Calculations on Sc6Ge7Br [Cmcm, orthorhombic] with r²SCAN+rVV10 yield a shear modulus of elasticity of 52 GPa and a Young's modulus E of 126 GPa.
Calculations on NiCuBi [Fm-3m] with r²SCAN+rVV10 yield a shear modulus of elasticity of 38 GPa and a Young's modulus E of 103 GPa.
Calculations on ScWOs [Imma, orthorhombic] with r2SCAN meta-GGA yield a shear modulus of elasticity of 78 GPa and a Young's modulus E of 210 GPa.
With r2SCAN meta-GGA, we obtain for Na2CdGeO4 [Pc, monoclinic] a shear modulus of elasticity of 23 GPa and a Young's modulus E of 63 GPa.